DFT (r2SCAN) gives the Ti₂TaNi (110) surface (space group P4/mmm) (8.4 Å film) a density of states N(E) averaged over approximately EF ± 0.2 eV of 1.148 states/eV per atom.

DFT (PBEsol) gives AlSn₄ (space group Ccce) (remark: doubtful) a density of states N(E) averaged over approximately EF ± 0.2 eV of 0.495 states/eV per atom.

v2-sregTM gives the CrPdAs (001) surface (space group Pnma) (15.1 Å film) a density of states N(E) averaged over approximately EF ± 0.2 eV of 0.396 states/eV per atom, a spin polarization near the Fermi level of 47.53 % and a largest atomic spin magnetic moment of 3.354 μB.

DFT (PBEsol) predicts that the PtGaGe (110) surface (space group F4̄3m) (8.4 Å film) (remark: doubtful) has a density of states N(E) averaged over approximately EF ± 0.2 eV of 0.512 states/eV per atom.